WC run on MgCoGe (P4/nmm) finished: density of states within about 0.2 eV of the Fermi energy = 0.590 states/eV per atom
hybrid DFT (HSE06) run on TiZrCN (R3m) finished: density of states within about 0.2 eV of the Fermi energy = 0.240 states/eV per atom, mean Fermi velocity ⟨v_F⟩ = 8.147 10⁵ m/s